{"formula": "S5 Te1 Zn6", "sg": "P31m", "xc": "DFT (PBEsol)", "computed smallest direct gap [eV]": 1.708}
{"formula": "C4H16B5NO11", "sg": "P1", "case": "+1.5% biaxial strain in the (001) plane", "xc": "HSE12", "computed smallest direct gap [eV]": 7.684}
{"formula": "Na2MgC2O6", "sg": "R-3", "xc": "HSE06@PBE", "computed smallest direct gap [eV]": 6.781}
{"formula": "Ga3 O14 Sb1 Si2 Sr3", "sg": "P321", "case": "same cell size and shape as Ba3Ga3Si2SbO14", "xc": "r2SCAN0", "computed smallest direct gap [eV]": 6.217, "median optical transition energy E_med [eV]": 13.36}